DFT results

Co3FeSe4 (space group Cm, monoclinic) by r²SCAN => avg. Bader vol. (Co) 13.7 Å³, avg. Bader vol. (Fe) 11.8 Å³, avg. Bader vol. (Se) 28.9 Å³
BaAg2GeSe4 (space group I222) by r2SCAN+rVV10 => avg. Bader vol. (Ag) 22.3 Å³, avg. Bader vol. (Ba) 27.1 Å³, avg. Bader vol. (Ge) 15.0 Å³, avg. Bader vol. (Se) 31.0 Å³
NbPt2 (space group Immm, orthorhombic) by r²SCAN => avg. Bader vol. (Nb) 12.3 Å³, avg. Bader vol. (Pt) 17.6 Å³
Suzuki-phase Na6MnBr8 by r2SCAN+U+rVV10 => avg. Bader vol. (Na) 9.4 Å³, avg. Bader vol. (Mn) 12.5 Å³, avg. Bader vol. (Br) 40.9 Å³
ZrNi2Ge2 (space group P4/nmm, tetragonal) by r²SCAN => avg. Bader vol. (Zr) 14.5 Å³, avg. Bader vol. (Ni) 13.4 Å³, avg. Bader vol. (Ge) 15.8 Å³
RhPd3Cu2 (space group P4/mmm, tetragonal) by r²SCAN => avg. Bader vol. (Rh) 14.6 Å³, avg. Bader vol. (Pd) 15.1 Å³, avg. Bader vol. (Cu) 11.0 Å³
Hg7SnP4Br6 (space group P213, cubic) by r2SCAN+rVV10 => avg. Bader vol. (Hg) 25.6 Å³, avg. Bader vol. (Sn) 23.4 Å³, avg. Bader vol. (P) 20.3 Å³, avg. Bader vol. (Br) 34.7 Å³
CaInGa3 (space group Pmn21, orthorhombic) by r²SCAN => avg. Bader vol. (Ca) 14.6 Å³, avg. Bader vol. (In) 27.1 Å³, avg. Bader vol. (Ga) 23.0 Å³
In8GaBi2 (space group C2/m) by r²SCAN => avg. Bader vol. (In) 27.4 Å³, avg. Bader vol. (Ga) 21.7 Å³, avg. Bader vol. (Bi) 34.3 Å³
K3CeNp2S6 (space group C2/m) by r2SCAN+rVV10 => avg. Bader vol. (K) 21.1 Å³, avg. Bader vol. (Ce) 20.6 Å³, avg. Bader vol. (Np) 21.4 Å³, avg. Bader vol. (S) 33.6 Å³
CoCuSn4 (space group P4/mmm, tetragonal) by r²SCAN => avg. Bader vol. (Co) 15.0 Å³, avg. Bader vol. (Cu) 15.5 Å³, avg. Bader vol. (Sn) 23.4 Å³
Pr2CBr (space group P63/mmc, hexagonal) by r²SCAN => avg. Bader vol. (Pr) 22.1 Å³, avg. Bader vol. (C) 20.1 Å³, avg. Bader vol. (Br) 32.0 Å³
Ti2Rh5ZnB2 (space group P4/mbm, tetragonal) by r²SCAN => avg. Bader vol. (Ti) 9.7 Å³, avg. Bader vol. (Rh) 16.1 Å³, avg. Bader vol. (Zn) 10.8 Å³, avg. Bader vol. (B) 6.9 Å³
Sc6GeSe2S3 (space group C2/m) by r²SCAN => avg. Bader vol. (Sc) 11.1 Å³, avg. Bader vol. (Ge) 29.2 Å³, avg. Bader vol. (Se) 28.5 Å³, avg. Bader vol. (S) 25.6 Å³
Y6PdAl (space group I4/mmm, tetragonal) by r²SCAN => avg. Bader vol. (Y) 26.5 Å³, avg. Bader vol. (Pd) 32.5 Å³, avg. Bader vol. (Al) 32.9 Å³
BaAu3In4 (space group P4/mmm) by r²SCAN => avg. Bader vol. (Ba) 27.2 Å³, avg. Bader vol. (Au) 28.1 Å³, avg. Bader vol. (In) 22.6 Å³
CeCdI6 (space group P-31m, trigonal) by r2SCAN+rVV10 => avg. Bader vol. (Ce) 20.1 Å³, avg. Bader vol. (Cd) 18.5 Å³, avg. Bader vol. (I) 48.4 Å³
TiNbSb (space group I4/mmm, tetragonal) by r²SCAN => avg. Bader vol. (Ti) 12.5 Å³, avg. Bader vol. (Nb) 17.3 Å³, avg. Bader vol. (Sb) 29.1 Å³
BaGdAuTe3 (space group Cmcm, orthorhombic) by r2SCAN+rVV10 => avg. Bader vol. (Ba) 28.0 Å³, avg. Bader vol. (Gd) 18.5 Å³, avg. Bader vol. (Au) 26.0 Å³, avg. Bader vol. (Te) 39.6 Å³
Hf4Co3Ir (space group R-3m, rhombohedral) by r²SCAN => avg. Bader vol. (Hf) 13.6 Å³, avg. Bader vol. (Co) 17.2 Å³, avg. Bader vol. (Ir) 25.0 Å³
Ti5O2 (space group C2/c, monoclinic) by r²SCAN => avg. Bader vol. (Ti) 14.3 Å³, avg. Bader vol. (O) 9.5 Å³
LaY2Pd (space group Cmcm) by r²SCAN => avg. Bader vol. (La) 32.7 Å³, avg. Bader vol. (Y) 25.4 Å³, avg. Bader vol. (Pd) 35.8 Å³
LaMnGe2 (space group Cmcm, orthorhombic) by r²SCAN => avg. Bader vol. (La) 22.9 Å³, avg. Bader vol. (Mn) 14.9 Å³, avg. Bader vol. (Ge) 23.6 Å³
V6MoGe (space group Cmmm, orthorhombic) by r²SCAN => avg. Bader vol. (V) 12.0 Å³, avg. Bader vol. (Mo) 18.3 Å³, avg. Bader vol. (Ge) 18.1 Å³
Ti6P2N (space group C2/m, monoclinic) by r²SCAN => avg. Bader vol. (Ti) 11.9 Å³, avg. Bader vol. (P) 20.7 Å³, avg. Bader vol. (N) 11.5 Å³
HfZr12Al3 (space group P4/mmm) by r²SCAN => avg. Bader vol. (Hf) 25.0 Å³, avg. Bader vol. (Zr) 20.5 Å³, avg. Bader vol. (Al) 24.9 Å³
MgRuTeO6 (space group P42nm, tetragonal) by r²SCAN => avg. Bader vol. (Mg) 4.4 Å³, avg. Bader vol. (Ru) 10.7 Å³, avg. Bader vol. (Te) 8.9 Å³, avg. Bader vol. (O) 12.2 Å³
ABW-type CsAlSiO4 by r²SCAN => avg. Bader vol. (Cs) 35.8 Å³, avg. Bader vol. (Al) 3.4 Å³, avg. Bader vol. (Si) 2.7 Å³, avg. Bader vol. (O) 17.9 Å³
Gd3SbO3 (space group C2/m, monoclinic) by r²SCAN => avg. Bader vol. (Gd) 16.5 Å³, avg. Bader vol. (Sb) 40.2 Å³, avg. Bader vol. (O) 15.2 Å³
PdAl5 (space group I4/mcm, tetragonal) by r²SCAN => avg. Bader vol. (Pd) 32.9 Å³, avg. Bader vol. (Al) 13.6 Å³
La4MgCo (space group C2/c, monoclinic) by r²SCAN => avg. Bader vol. (La) 32.5 Å³, avg. Bader vol. (Mg) 33.5 Å³, avg. Bader vol. (Co) 21.7 Å³
BaIrAl3 (space group Imma, orthorhombic) by r²SCAN => avg. Bader vol. (Ba) 26.9 Å³, avg. Bader vol. (Ir) 46.6 Å³, avg. Bader vol. (Al) 12.5 Å³